Task: estimate the r²SCAN+rVV10 result for a gain peak (mostly the antisymmetric Si-O stretch of O bonded to two Si) in the infrared difference spectrum (after less before, reacting groups only, field normal to the surface, 20 cm-1 line width) of the step O-H* + Si(nPr)(OMe)3 → O-Si(nPr)(OMe)2* + MeOH on low-cristobalite SiO₂(101) (single-silanol coverage: 4.9 nm⁻²) (1.6 nm² supercell) (remark: such values missed their lab check in r2SCAN+rVV10; the product may have lower forms).
Answer: ω_harm 1149 cm-1